Relaxed structures from a DFT study of Sn substituting for Si at the (211) twin boundary in C11b WSi2

They can include metastable forms and reference structures, such as a clean host or a free molecule. Learned potentials proposed many of the starting structures, and made any amorphous part.

A periodic cell (Si107SnW54), relaxed in r2SCAN with the first 27 atoms held:
162
Lattice="9.3358 3.9674 0 -2.8725 7.9348 0 0 0 25.8618" pbc="T T T"
W 0.801 2.884 0
Si 3.208 4.11 0
Si 0.976 5.38 0
Si 8.158 5.38 0
W 2.955 6.852 0
Si -1.82 8.077 0
Si 5.362 8.077 0
Si 3.13 9.347 0
W 5.109 10.819 0
Si 2.856 1.69 1.214
Si 5.011 5.657 1.214
Si 7.165 9.625 1.214
W 5.042 3.079 1.57
W 0.015 7.047 1.57
W 7.197 7.046 1.57
Si 0.013 4.447 1.991
Si 7.195 4.447 1.991
Si 2.168 8.414 1.991
Si 0.013 4.447 23.871
Si 7.195 4.447 23.871
Si 2.168 8.414 23.871
W 5.042 3.079 24.292
W 0.015 7.047 24.292
W 7.197 7.046 24.292
Si 2.856 1.69 24.648
Si 5.011 5.657 24.648
Si 7.165 9.625 24.648
Si 0.036 1.905 2.441
Si 2.19 5.872 2.441
Si 4.344 9.839 2.441
W 2.143 3.313 2.953
W 4.298 7.28 2.954
W 6.452 11.247 2.953
Si 4.285 4.709 3.42
Si -0.742 8.676 3.419
Si 6.439 8.676 3.42
Si 4.315 2.174 3.857
Si -0.712 6.141 3.857
Si 6.469 6.141 3.858
W -0.719 3.568 4.336
W 6.463 3.568 4.336
W 1.436 7.536 4.337
Si 1.431 4.984 4.833
Si 8.612 4.983 4.833
Si 3.585 8.95 4.835
Si 1.443 2.44 5.259
Si 3.598 6.407 5.261
Si 5.751 10.374 5.261
W 3.594 3.837 5.759
W -1.435 7.803 5.756
W 5.748 7.803 5.761
Si -1.44 5.235 6.224
Si 5.741 5.235 6.226
Si 0.714 9.201 6.224
Si 5.748 2.697 6.688
Si 0.721 6.665 6.688
Si 7.902 6.665 6.688
W 0.713 4.096 7.152
W 7.896 4.095 7.153
W 2.871 8.064 7.156
Si 0.712 1.525 7.649
Si 2.865 5.494 7.653
Si 5.019 9.457 7.655
Si 2.877 2.948 8.077
Si -2.15 6.914 8.078
Si 5.031 6.918 8.085
W 5.031 4.365 8.574
W -0.004 8.326 8.564
W 7.18 8.332 8.58
Si -0.004 5.757 9.053
Si 7.179 5.759 9.053
Si 2.144 9.728 9.053
Si 0.022 3.221 9.492
Si 7.207 3.219 9.49
Si 2.173 7.192 9.506
W 0.013 0.653 9.954
W 2.167 4.618 9.954
W 4.315 8.593 9.975
Si 2.115 2.066 10.461
Si 4.281 6.011 10.468
Si 6.429 9.999 10.484
Si 4.294 3.48 10.927
Si -0.744 7.455 10.915
Si 6.458 7.458 10.921
W -0.731 4.842 11.347
W 6.461 4.845 11.34
W 1.359 8.84 11.311
Si -0.687 2.267 11.709
Si 1.397 6.202 11.7
Si 3.608 10.256 11.725
W 1.354 1.083 12.931
Si 3.347 2.541 12.931
Si 1.116 3.805 12.931
Si 8.311 3.809 12.931
W 3.532 4.997 12.931
Si -1.633 6.529 12.931
Si 5.611 6.477 12.931
Sn 3.319 7.766 12.931
W 5.778 9.04 12.931
Si 3.606 10.256 14.138
Si -0.687 2.266 14.153
Si 1.396 6.202 14.162
W -0.732 4.842 14.515
W 6.46 4.845 14.522
W 1.358 8.84 14.552
Si 4.293 3.48 14.934
Si -0.745 7.455 14.947
Si 6.457 7.458 14.94
Si 2.114 2.066 15.401
Si 4.28 6.011 15.394
Si 6.428 9.999 15.379
W 0.012 0.653 15.908
W 2.166 4.618 15.908
W 4.314 8.593 15.887
Si 0.021 3.221 16.37
Si 7.206 3.219 16.372
Si 2.173 7.191 16.357
Si -0.005 5.757 16.809
Si 7.178 5.759 16.808
Si 2.143 9.728 16.809
W 5.03 4.365 17.288
W -0.005 8.326 17.298
W 7.179 8.332 17.282
Si 2.876 2.948 17.785
Si -2.151 6.914 17.784
Si 5.03 6.918 17.777
Si 0.711 1.524 18.213
Si 2.865 5.494 18.209
Si 5.018 9.457 18.208
W 0.713 4.096 18.711
W 7.896 4.096 18.709
W 2.871 8.064 18.706
Si 5.747 2.697 19.174
Si 0.72 6.666 19.174
Si 7.902 6.665 19.174
Si -1.44 5.235 19.638
Si 5.741 5.235 19.636
Si 0.714 9.201 19.638
W 3.593 3.836 20.103
W -1.435 7.802 20.105
W 5.748 7.803 20.101
Si 1.443 2.44 20.602
Si 3.598 6.408 20.601
Si 5.751 10.374 20.601
Si 1.431 4.984 21.029
Si 8.612 4.983 21.029
Si 3.585 8.95 21.027
W -0.719 3.568 21.526
W 6.463 3.568 21.526
W 1.436 7.536 21.526
Si 4.315 2.174 22.005
Si -0.712 6.141 22.005
Si 6.469 6.141 22.004
Si 4.285 4.709 22.442
Si -0.742 8.676 22.442
Si 6.439 8.676 22.442
W 2.143 3.313 22.909
W 4.298 7.28 22.908
W 6.452 11.247 22.909
Si 0.036 1.905 23.421
Si 2.19 5.872 23.421
Si 4.344 9.839 23.42

A periodic cell (Si107SnW54), relaxed in r2SCAN with the first 27 atoms held:
162
Lattice="9.3358 3.9674 0 -2.8725 7.9348 0 0 0 25.8618" pbc="T T T"
W 0.801 2.884 0
Si 3.208 4.11 0
Si 0.976 5.38 0
Si 8.158 5.38 0
W 2.955 6.852 0
Si -1.82 8.077 0
Si 5.362 8.077 0
Si 3.13 9.347 0
W 5.109 10.819 0
Si 2.856 1.69 1.214
Si 5.011 5.657 1.214
Si 7.165 9.625 1.214
W 5.042 3.079 1.57
W 0.015 7.047 1.57
W 7.197 7.046 1.57
Si 0.013 4.447 1.991
Si 7.195 4.447 1.991
Si 2.168 8.414 1.991
Si 0.013 4.447 23.871
Si 7.195 4.447 23.871
Si 2.168 8.414 23.871
W 5.042 3.079 24.292
W 0.015 7.047 24.292
W 7.197 7.046 24.292
Si 2.856 1.69 24.648
Si 5.011 5.657 24.648
Si 7.165 9.625 24.648
Si 0.036 1.905 2.442
Si 2.19 5.873 2.439
Si 4.345 9.841 2.44
W 2.144 3.314 2.952
W 4.299 7.283 2.95
W 6.453 11.249 2.953
Si 4.287 4.712 3.415
Si -0.742 8.678 3.42
Si 6.44 8.678 3.42
Si 4.316 2.175 3.855
Si -0.712 6.143 3.858
Si 6.47 6.143 3.858
W -0.718 3.57 4.335
W 6.463 3.571 4.335
W 1.437 7.537 4.333
Si 1.432 4.986 4.829
Si 8.612 4.985 4.835
Si 3.587 8.955 4.832
Si 1.441 2.441 5.261
Si 3.6 6.414 5.257
Si 5.753 10.378 5.261
W 3.597 3.843 5.751
W -1.435 7.806 5.759
W 5.749 7.807 5.759
Si -1.441 5.239 6.225
Si 5.742 5.238 6.226
Si 0.72 9.201 6.218
Si 5.75 2.702 6.691
Si 0.722 6.665 6.687
Si 7.903 6.666 6.685
W 0.715 4.097 7.149
W 2.875 8.073 7.147
W 7.894 4.1 7.151
Si 2.871 5.513 7.639
Si 0.713 1.52 7.667
Si 5.014 9.465 7.652
Si 2.895 2.968 8.034
Si -2.154 6.917 8.084
Si 5.033 6.922 8.082
W 0.016 8.301 8.549
W 5.029 4.367 8.584
W 7.177 8.337 8.578
Si 0.002 5.769 9.059
Si 7.162 5.759 9.059
Si 2.142 9.724 9.076
Si 7.193 3.215 9.497
Si -0.053 3.258 9.467
Si 2.191 7.204 9.503
W 2.182 4.703 9.929
W -0.052 0.609 9.967
W 4.331 8.592 9.961
Sn 2.091 2.123 10.544
Si 4.284 6.044 10.476
Si 6.429 9.99 10.486
Si 6.451 7.456 10.942
Si 4.357 3.52 10.975
Si -0.713 7.405 10.953
W -0.73 4.852 11.369
W 6.453 4.862 11.363
W 1.494 8.787 11.409
Si -0.707 2.273 11.736
Si 1.477 6.234 11.735
Si 3.64 10.204 11.722
Si 8.287 3.817 12.932
Si 5.493 6.518 12.934
W 5.665 9.009 12.945
W 1.353 1.059 13.018
Si 3.376 2.534 12.976
Si 1.103 3.823 13.033
W 3.519 5.039 12.956
Si -1.695 6.511 12.955
Si 3.271 7.772 12.986
Si -0.716 2.266 14.153
Si 1.446 6.242 14.16
Si 3.604 10.203 14.156
W -0.743 4.848 14.527
W 6.442 4.845 14.512
W 1.423 8.808 14.539
Si 6.445 7.444 14.937
Si 4.299 3.48 14.958
Si -0.734 7.438 14.955
Si 2.115 2.052 15.399
Si 4.27 6.021 15.39
Si 6.421 9.989 15.396
W 0.003 0.647 15.91
W 2.16 4.612 15.901
W 4.316 8.578 15.899
Si 0.015 3.214 16.373
Si 7.201 3.217 16.367
Si 2.175 7.179 16.378
Si -0.009 5.751 16.813
Si 7.171 5.752 16.805
Si 2.147 9.719 16.815
W 5.024 4.358 17.289
W -0.003 8.324 17.294
W 7.176 8.325 17.288
Si 2.874 2.943 17.786
Si -2.153 6.911 17.785
Si 5.029 6.911 17.783
Si 0.707 1.519 18.214
Si 2.863 5.485 18.214
Si 5.017 9.454 18.212
W 0.713 4.091 18.712
W 7.892 4.091 18.712
W 2.868 8.058 18.712
Si 5.746 2.693 19.177
Si 0.719 6.66 19.178
Si 7.899 6.66 19.176
Si -1.442 5.23 19.639
Si 5.74 5.231 19.64
Si 0.713 9.198 19.641
W 3.592 3.832 20.104
W -1.436 7.799 20.104
W 5.746 7.799 20.103
Si 1.442 2.436 20.603
Si 3.596 6.404 20.603
Si 5.75 10.371 20.602
Si 1.429 4.98 21.031
Si 8.611 4.98 21.03
Si 3.584 8.948 21.031
W -0.72 3.566 21.526
W 6.462 3.566 21.528
W 1.435 7.533 21.527
Si 4.314 2.171 22.006
Si -0.713 6.139 22.006
Si 6.468 6.139 22.006
Si 4.284 4.707 22.443
Si -0.743 8.675 22.443
Si 6.439 8.675 22.443
W 2.143 3.311 22.909
W 4.297 7.279 22.909
W 6.451 11.246 22.909
Si 0.035 1.903 23.422
Si 2.19 5.871 23.422
Si 4.344 9.838 23.422

A periodic cell (Si107SnW54), relaxed in r2SCAN with the first 27 atoms held:
162
Lattice="9.3358 3.9674 0 -2.8725 7.9348 0 0 0 25.8618" pbc="T T T"
W 0.801 2.884 0
Si 3.208 4.11 0
Si 0.976 5.38 0
Si 8.158 5.38 0
W 2.955 6.852 0
Si -1.82 8.077 0
Si 5.362 8.077 0
Si 3.13 9.347 0
W 5.109 10.819 0
Si 2.856 1.69 1.214
Si 5.011 5.657 1.214
Si 7.165 9.625 1.214
W 5.042 3.079 1.57
W 0.015 7.047 1.57
W 7.197 7.046 1.57
Si 0.013 4.447 1.991
Si 7.195 4.447 1.991
Si 2.168 8.414 1.991
Si 0.013 4.447 23.871
Si 7.195 4.447 23.871
Si 2.168 8.414 23.871
W 5.042 3.079 24.292
W 0.015 7.047 24.292
W 7.197 7.046 24.292
Si 2.856 1.69 24.648
Si 5.011 5.657 24.648
Si 7.165 9.625 24.648
Si 0.031 1.904 2.44
Si 2.186 5.871 2.439
Si 4.341 9.84 2.438
W 4.293 7.28 2.948
W 2.138 3.312 2.951
W 6.447 11.247 2.951
Si 4.279 4.709 3.415
Si -0.749 8.676 3.417
Si 6.433 8.676 3.417
Si 4.307 2.172 3.853
Si -0.72 6.14 3.855
Si 6.461 6.141 3.854
W -0.728 3.567 4.332
W 6.454 3.569 4.332
W 1.427 7.535 4.332
Si 1.418 4.983 4.829
Si 8.601 4.983 4.83
Si 3.576 8.953 4.824
Si 1.43 2.439 5.257
Si 3.587 6.407 5.252
Si 5.74 10.374 5.257
W 3.581 3.834 5.75
W -1.447 7.803 5.754
W 5.732 7.803 5.752
Si -1.458 5.233 6.222
Si 5.727 5.236 6.221
Si 0.7 9.2 6.216
Si 5.732 2.699 6.68
Si 0.701 6.663 6.684
Si 7.885 6.664 6.683
W 0.692 4.094 7.142
W 7.879 4.096 7.148
W 2.854 8.068 7.139
Si 0.69 1.524 7.646
Si 2.853 5.489 7.626
Si 4.999 9.461 7.649
Si 2.858 2.942 8.067
Si -2.171 6.914 8.073
Si 5.012 6.917 8.074
W 5.012 4.366 8.564
W -0.023 8.326 8.571
W 7.152 8.329 8.563
Si 2.125 9.741 9.049
Si -0.034 5.745 9.062
Si 7.146 5.759 9.05
Si 2.166 7.211 9.439
Si -0.008 3.216 9.491
Si 7.175 3.224 9.494
W 2.162 4.58 9.887
W -0.025 0.654 9.957
W 4.292 8.591 9.959
Si 2.101 2.072 10.462
Si 4.245 6.017 10.464
Si 6.391 9.99 10.462
Si 4.267 3.497 10.943
Si 6.405 7.442 10.918
Si -0.822 7.486 10.901
W -0.835 4.802 11.342
W 6.416 4.852 11.348
W 1.392 8.891 11.339
Si -0.743 2.266 11.711
Si 3.578 10.215 11.715
Sn 1.397 6.257 11.802
W 1.35 1.083 12.935
Si 8.272 3.821 12.898
Si -1.689 6.513 12.937
Si 5.5 6.521 12.933
W 5.668 9.02 12.94
Si 3.34 2.555 12.963
Si 1.068 3.738 12.963
W 3.558 5.024 13.002
Si 3.315 7.854 13.035
Si 3.626 10.231 14.148
Si -0.696 2.259 14.155
Si 1.506 6.239 14.311
W -0.701 4.85 14.508
W 6.464 4.857 14.511
W 1.439 8.821 14.537
Si 4.316 3.478 14.949
Si -0.719 7.454 14.929
Si 6.471 7.454 14.929
Si 2.14 2.055 15.407
Si 4.295 6.025 15.399
Si 6.444 9.996 15.381
W 0.033 0.651 15.908
W 2.195 4.604 15.949
W 4.335 8.588 15.896
Si 0.042 3.218 16.37
Si 7.223 3.225 16.365
Si 2.207 7.202 16.424
Si 0.01 5.756 16.817
Si 7.193 5.759 16.804
Si 2.168 9.73 16.815
W 5.05 4.363 17.291
W 0.018 8.328 17.295
W 7.199 8.333 17.278
Si 2.898 2.939 17.802
Si -2.134 6.916 17.783
Si 5.051 6.919 17.785
Si 0.725 1.523 18.215
Si 2.887 5.488 18.231
Si 5.036 9.46 18.211
W 0.726 4.094 18.718
W 7.911 4.096 18.71
W 2.889 8.066 18.724
Si 5.764 2.699 19.181
Si 0.734 6.663 19.184
Si 7.916 6.665 19.175
Si -1.428 5.233 19.639
Si 5.756 5.235 19.641
Si 0.728 9.199 19.646
W 3.607 3.835 20.109
W -1.422 7.802 20.105
W 5.761 7.804 20.102
Si 1.453 2.439 20.606
Si 3.61 6.408 20.609
Si 5.762 10.376 20.603
Si 1.44 4.982 21.035
Si 8.621 4.983 21.031
Si 3.597 8.953 21.038
W -0.711 3.568 21.529
W 6.472 3.569 21.529
W 1.445 7.535 21.53
Si 4.322 2.173 22.009
Si -0.706 6.14 22.006
Si 6.477 6.141 22.006
Si 4.291 4.709 22.446
Si -0.737 8.676 22.444
Si 6.446 8.677 22.443
W 2.148 3.313 22.911
W 4.304 7.282 22.911
W 6.457 11.248 22.91
Si 0.04 1.905 23.424
Si 2.195 5.872 23.426
Si 4.35 9.84 23.426

A periodic cell (Si107SnW54), relaxed in r2SCAN with the first 27 atoms held:
162
Lattice="9.3358 3.9674 0 -2.8725 7.9348 0 0 0 25.8618" pbc="T T T"
W 0.801 2.884 0
Si 3.208 4.11 0
Si 0.976 5.38 0
Si 8.158 5.38 0
W 2.955 6.852 0
Si -1.82 8.077 0
Si 5.362 8.077 0
Si 3.13 9.347 0
W 5.109 10.819 0
Si 2.856 1.69 1.214
Si 5.011 5.657 1.214
Si 7.165 9.625 1.214
W 5.042 3.079 1.57
W 0.015 7.047 1.57
W 7.197 7.046 1.57
Si 0.013 4.447 1.991
Si 7.195 4.447 1.991
Si 2.168 8.414 1.991
Si 0.013 4.447 23.871
Si 7.195 4.447 23.871
Si 2.168 8.414 23.871
W 5.042 3.079 24.292
W 0.015 7.047 24.292
W 7.197 7.046 24.292
Si 2.856 1.69 24.648
Si 5.011 5.657 24.648
Si 7.165 9.625 24.648
Si 0.039 1.906 2.44
Si 2.194 5.873 2.439
Si 4.348 9.841 2.439
W 2.149 3.315 2.95
W 4.303 7.283 2.951
W 6.458 11.25 2.951
Si 4.291 4.712 3.418
Si -0.736 8.678 3.42
Si 6.445 8.679 3.42
Si 4.323 2.177 3.855
Si -0.705 6.143 3.858
Si 6.477 6.144 3.857
W -0.709 3.571 4.335
W 6.471 3.571 4.333
W 1.444 7.538 4.333
Si 1.441 4.986 4.831
Si 8.622 4.987 4.832
Si 3.596 8.954 4.832
Si 1.456 2.442 5.255
Si 3.609 6.412 5.259
Si 5.764 10.38 5.261
W 3.608 3.842 5.753
W -1.421 7.807 5.76
W 5.76 7.808 5.758
Si -1.43 5.239 6.227
Si 5.755 5.24 6.225
Si 0.732 9.211 6.217
Si 5.764 2.703 6.683
Si 0.739 6.668 6.681
Si 7.915 6.67 6.686
W 0.732 4.098 7.148
W 7.909 4.101 7.146
W 2.886 8.068 7.15
Si 0.725 1.535 7.648
Si 5.037 9.466 7.649
Si 2.885 5.498 7.651
Si 2.901 2.956 8.071
Si -2.131 6.927 8.091
Si 5.045 6.922 8.078
W 0.043 8.359 8.54
W 5.047 4.373 8.575
W 7.196 8.337 8.58
Si 0.027 5.713 9.027
Si 7.185 5.772 9.053
Si 2.176 9.742 9.052
Si 0.029 3.222 9.514
Si 7.212 3.232 9.487
Si 2.2 7.199 9.504
W -0.022 0.685 9.935
W 4.338 8.586 9.949
W 2.192 4.618 9.957
Si 2.147 2.109 10.46
Si 4.3 6.028 10.467
Si 6.393 9.967 10.477
Si 4.331 3.489 10.947
Si 6.465 7.446 10.942
Sn -0.687 7.437 10.999
W -0.724 4.784 11.406
W 6.461 4.859 11.35
W 1.548 8.864 11.379
Si -0.688 2.266 11.732
Si 3.661 10.221 11.705
Si 1.588 6.211 11.751
Si 3.318 2.538 12.913
Si 8.257 3.835 12.947
Si 5.492 6.508 12.92
W 5.633 8.996 12.946
W 1.297 1.114 13.045
Si 1.086 3.801 13.023
W 3.524 5.031 12.952
Si 3.269 7.778 13.018
Si -1.776 6.486 13.06
Si -0.739 2.271 14.182
Si 1.402 6.233 14.154
Si 3.574 10.203 14.151
W 6.423 4.843 14.509
W 1.391 8.815 14.523
W -0.762 4.837 14.554
Si 4.265 3.47 14.935
Si 6.419 7.435 14.946
Si -0.749 7.454 14.972
Si 2.094 2.06 15.403
Si 4.245 6.015 15.387
Si 6.398 9.981 15.422
W -0.018 0.642 15.923
W 2.14 4.614 15.902
W 4.291 8.575 15.891
Si -0.001 3.21 16.387
Si 7.175 3.214 16.369
Si 2.15 7.18 16.371
Si 7.151 5.747 16.811
Si -0.028 5.751 16.824
Si 2.122 9.717 16.807
W 5.004 4.354 17.283
W -0.022 8.324 17.299
W 7.154 8.321 17.295
Si 2.857 2.943 17.787
Si -2.17 6.909 17.793
Si 5.01 6.909 17.783
Si 0.691 1.517 18.221
Si 2.846 5.486 18.213
Si 4.998 9.452 18.215
W 0.698 4.09 18.716
W 7.875 4.088 18.714
W 2.853 8.058 18.71
Si 5.73 2.692 19.176
Si 0.706 6.659 19.182
Si 7.885 6.657 19.181
Si -1.455 5.228 19.643
Si 5.725 5.228 19.639
Si 0.7 9.198 19.643
W 3.58 3.832 20.104
W -1.447 7.798 20.108
W 5.733 7.797 20.104
Si 1.432 2.435 20.606
Si 3.586 6.403 20.604
Si 5.739 10.37 20.604
Si 1.421 4.979 21.034
Si 8.601 4.978 21.032
Si 3.574 8.947 21.031
W -0.728 3.565 21.528
W 6.453 3.565 21.527
W 1.427 7.533 21.528
Si 4.307 2.171 22.007
Si -0.72 6.138 22.008
Si 6.461 6.137 22.007
Si 4.279 4.707 22.444
Si -0.748 8.674 22.445
Si 6.433 8.673 22.444
W 2.138 3.311 22.91
W 4.292 7.277 22.909
W 6.446 11.245 22.909
Si 0.032 1.903 23.422
Si 2.187 5.87 23.423
Si 4.34 9.838 23.422

A periodic cell (Si107SnW54), relaxed in r2SCAN with the first 27 atoms held:
162
Lattice="9.3358 3.9674 0 -2.8725 7.9348 0 0 0 25.8618" pbc="T T T"
W 0.801 2.884 0
Si 3.208 4.11 0
Si 0.976 5.38 0
Si 8.158 5.38 0
W 2.955 6.852 0
Si -1.82 8.077 0
Si 5.362 8.077 0
Si 3.13 9.347 0
W 5.109 10.819 0
Si 2.856 1.69 1.214
Si 5.011 5.657 1.214
Si 7.165 9.625 1.214
W 5.042 3.079 1.57
W 0.015 7.047 1.57
W 7.197 7.046 1.57
Si 0.013 4.447 1.991
Si 7.195 4.447 1.991
Si 2.168 8.414 1.991
Si 0.013 4.447 23.871
Si 7.195 4.447 23.871
Si 2.168 8.414 23.871
W 5.042 3.079 24.292
W 0.015 7.047 24.292
W 7.197 7.046 24.292
Si 2.856 1.69 24.648
Si 5.011 5.657 24.648
Si 7.165 9.625 24.648
Si 0.034 1.905 2.442
Si 2.188 5.872 2.441
Si 4.345 9.84 2.437
W 4.297 7.281 2.95
W 2.142 3.312 2.954
W 6.451 11.248 2.952
Si 4.284 4.708 3.418
Si -0.744 8.676 3.421
Si 6.438 8.677 3.421
Si 4.315 2.17 3.852
Si -0.714 6.142 3.859
Si 6.468 6.142 3.858
W -0.721 3.568 4.337
W 6.462 3.571 4.332
W 1.432 7.534 4.333
Si 1.424 4.983 4.833
Si 8.609 4.984 4.835
Si 3.587 8.958 4.822
Si 1.438 2.438 5.261
Si 3.598 6.408 5.251
Si 5.749 10.376 5.261
W 3.592 3.831 5.755
W -1.44 7.802 5.759
W 5.747 7.803 5.761
Si -1.447 5.235 6.227
Si 5.741 5.234 6.229
Si 0.709 9.206 6.226
Si 5.748 2.699 6.685
Si 0.716 6.67 6.693
Si 7.893 6.664 6.69
W 2.885 8.087 7.1
W 0.705 4.096 7.157
W 7.891 4.1 7.157
Si 2.88 5.435 7.605
Si 0.696 1.53 7.655
Si 5.018 9.467 7.656
Si 2.862 2.943 8.095
Si -2.166 6.918 8.084
Si 5.024 6.918 8.089
W 5.026 4.359 8.59
W 7.17 8.321 8.58
W -0.057 8.358 8.564
Si -0.078 5.719 9.058
Si 7.172 5.754 9.069
Si 2.141 9.77 9.079
Si 0.012 3.207 9.509
Si 7.211 3.225 9.512
Sn 2.175 7.15 9.528
W 0.005 0.65 9.978
W 2.153 4.544 10.016
W 4.38 8.627 9.988
Si 2.109 2.049 10.501
Si 4.343 5.981 10.532
Si 6.438 10.005 10.489
Si -0.731 7.457 10.949
Si 4.293 3.471 10.975
Si 6.455 7.447 10.952
W -0.757 4.84 11.365
W 6.464 4.844 11.375
W 1.389 8.866 11.434
Si -0.707 2.266 11.726
Si 3.611 10.211 11.733
Si 1.394 6.184 11.833
Si 1.096 3.799 12.921
Si 8.291 3.811 12.949
Si -1.695 6.515 12.942
Si 5.495 6.515 12.949
W 5.666 9.01 12.948
W 1.35 1.073 12.952
Si 3.319 2.566 12.983
W 3.52 5.049 12.963
Si 3.25 7.787 12.957
Si -0.698 2.27 14.158
Si 1.459 6.252 14.188
Si 3.608 10.204 14.157
W -0.727 4.848 14.512
W 6.458 4.848 14.517
W 1.422 8.822 14.537
Si 4.306 3.487 14.948
Si -0.73 7.449 14.939
Si 6.456 7.45 14.936
Si 2.125 2.058 15.402
Si 4.277 6.027 15.39
Si 6.431 9.992 15.386
W 0.016 0.649 15.904
W 2.169 4.619 15.913
W 4.325 8.585 15.905
Si 0.028 3.222 16.367
Si 7.21 3.22 16.368
Si 2.184 7.192 16.381
Si -0.003 5.757 16.808
Si 7.18 5.756 16.806
Si 2.153 9.727 16.813
W 5.033 4.364 17.288
W 0.002 8.329 17.292
W 7.187 8.329 17.283
Si 2.882 2.947 17.787
Si -2.146 6.914 17.782
Si 5.037 6.915 17.783
Si 0.714 1.524 18.212
Si 2.87 5.491 18.214
Si 5.024 9.458 18.211
W 0.717 4.095 18.712
W 7.9 4.095 18.71
W 2.874 8.063 18.714
Si 5.752 2.697 19.177
Si 0.724 6.664 19.176
Si 7.906 6.665 19.174
Si -1.437 5.234 19.637
Si 5.745 5.234 19.639
Si 0.717 9.201 19.64
W 3.597 3.835 20.104
W -1.431 7.802 20.104
W 5.751 7.803 20.102
Si 1.446 2.439 20.602
Si 3.601 6.407 20.603
Si 5.755 10.374 20.602
Si 1.433 4.983 21.03
Si 8.614 4.983 21.029
Si 3.588 8.951 21.031
W -0.717 3.568 21.527
W 6.465 3.568 21.527
W 1.438 7.535 21.527
Si 4.317 2.173 22.006
Si -0.71 6.14 22.005
Si 6.471 6.141 22.005
Si 4.287 4.709 22.443
Si -0.741 8.676 22.442
Si 6.441 8.676 22.442
W 2.145 3.313 22.909
W 4.3 7.28 22.909
W 6.454 11.248 22.909
Si 0.037 1.904 23.422
Si 2.191 5.872 23.422
Si 4.346 9.839 23.422

A periodic cell (Si107SnW54), relaxed in r2SCAN with the first 27 atoms held:
162
Lattice="9.3358 3.9674 0 -2.8725 7.9348 0 0 0 25.8618" pbc="T T T"
W 0.801 2.884 0
Si 3.208 4.11 0
Si 0.976 5.38 0
Si 8.158 5.38 0
W 2.955 6.852 0
Si -1.82 8.077 0
Si 5.362 8.077 0
Si 3.13 9.347 0
W 5.109 10.819 0
Si 2.856 1.69 1.214
Si 5.011 5.657 1.214
Si 7.165 9.625 1.214
W 5.042 3.079 1.57
W 0.015 7.047 1.57
W 7.197 7.046 1.57
Si 0.013 4.447 1.991
Si 7.195 4.447 1.991
Si 2.168 8.414 1.991
Si 0.013 4.447 23.871
Si 7.195 4.447 23.871
Si 2.168 8.414 23.871
W 5.042 3.079 24.292
W 0.015 7.047 24.292
W 7.197 7.046 24.292
Si 2.856 1.69 24.648
Si 5.011 5.657 24.648
Si 7.165 9.625 24.648
Si 0.036 1.904 2.438
Si 2.19 5.872 2.437
Si 4.345 9.839 2.436
W 2.143 3.313 2.949
W 4.298 7.281 2.948
W 6.452 11.248 2.949
Si 4.284 4.709 3.414
Si -0.743 8.676 3.416
Si 6.439 8.677 3.416
Si 4.314 2.173 3.852
Si -0.713 6.141 3.854
Si 6.469 6.142 3.852
W -0.72 3.568 4.332
W 6.463 3.568 4.329
W 1.435 7.535 4.33
Si 1.429 4.982 4.827
Si 8.611 4.984 4.828
Si 3.586 8.951 4.824
Si 1.441 2.439 5.254
Si 3.597 6.407 5.252
Si 5.751 10.376 5.255
W 3.593 3.836 5.748
W -1.435 7.802 5.753
W 5.747 7.805 5.752
Si -1.443 5.235 6.221
Si 5.744 5.238 6.209
Si 0.712 9.2 6.215
Si 5.748 2.698 6.674
Si 0.719 6.661 6.677
Si 7.899 6.666 6.683
W 0.71 4.095 7.144
W 7.893 4.097 7.145
W 2.868 8.061 7.137
Si 0.704 1.524 7.641
Si 2.863 5.491 7.638
Si 5.018 9.462 7.644
Si 2.872 2.947 8.059
Si -2.155 6.915 8.076
Si 5.028 6.92 8.073
W 5.03 4.371 8.549
W -0.007 8.327 8.559
W 7.177 8.332 8.572
Si 2.154 9.717 9.02
Si -0.015 5.758 9.05
Si 7.17 5.763 9.05
Si 0.014 3.223 9.491
Si 7.199 3.223 9.492
Si 2.177 7.174 9.472
W 0.001 0.65 9.949
W 2.162 4.617 9.938
W 4.319 8.593 9.943
Si 2.113 2.036 10.413
Si 4.263 6.047 10.485
Si 6.41 9.999 10.469
Si 4.329 3.517 10.811
Si -0.753 7.447 10.935
Si 6.436 7.456 10.924
W -0.756 4.854 11.341
W 6.441 4.86 11.344
W 1.447 8.767 11.27
Si -0.724 2.266 11.693
Si 1.446 6.244 11.696
Si 3.592 10.201 11.71
W 1.221 1.027 12.93
Sn 3.315 2.59 12.932
Si 8.249 3.806 12.927
Si 0.975 3.874 12.93
W 3.502 5.17 12.93
Si -1.715 6.505 12.931
Si 5.507 6.534 12.931
Si 3.231 7.786 12.927
W 5.643 9.022 12.931
Si -0.723 2.264 14.168
Si 1.447 6.244 14.166
Si 3.594 10.2 14.151
W -0.755 4.854 14.521
W 6.442 4.859 14.517
W 1.448 8.766 14.592
Si -0.752 7.447 14.926
Si 6.436 7.456 14.938
Si 4.331 3.517 15.05
Si 2.114 2.036 15.449
Si 4.263 6.046 15.378
Si 6.411 9.998 15.393
W 0.002 0.65 15.913
W 2.163 4.617 15.924
W 4.32 8.592 15.919
Si 0.015 3.223 16.371
Si 7.201 3.222 16.37
Si 2.178 7.173 16.39
Si -0.013 5.758 16.811
Si 7.171 5.762 16.811
Si 2.155 9.717 16.841
W 5.031 4.37 17.312
W -0.006 8.326 17.303
W 7.178 8.331 17.29
Si 2.873 2.947 17.803
Si -2.154 6.915 17.786
Si 5.029 6.919 17.789
Si 0.705 1.523 18.221
Si 2.864 5.49 18.224
Si 5.019 9.462 18.219
W 0.711 4.094 18.718
W 7.894 4.097 18.717
W 2.869 8.061 18.725
Si 5.749 2.698 19.187
Si 0.72 6.661 19.184
Si 7.9 6.666 19.178
Si -1.442 5.234 19.641
Si 0.713 9.2 19.647
Si 5.745 5.238 19.653
W 3.594 3.835 20.113
W -1.435 7.802 20.109
W 5.747 7.805 20.11
Si 1.442 2.439 20.607
Si 3.598 6.406 20.61
Si 5.751 10.376 20.607
Si 1.43 4.982 21.035
Si 8.612 4.984 21.034
Si 3.586 8.951 21.038
W -0.719 3.568 21.531
W 6.463 3.568 21.533
W 1.436 7.535 21.532
Si 4.315 2.172 22.01
Si -0.713 6.14 22.008
Si 6.47 6.141 22.01
Si 4.285 4.709 22.447
Si -0.743 8.676 22.445
Si 6.44 8.677 22.445
W 2.143 3.313 22.913
W 4.299 7.281 22.914
W 6.452 11.248 22.912
Si 0.036 1.904 23.424
Si 2.19 5.871 23.425
Si 4.346 9.839 23.426
